According to GGA-PBEsol, ordered Mo<sub>0.5</sub>W<sub>0.5</sub>O<sub>3</sub> (P2<sub>1</sub>/m) (2/2 superlattice) has a mean W–neighbor distance (6 nearest neighbors) of 1.928 Å and a mean Mo–neighbor distance (6 nearest neighbors) of 1.922 Å.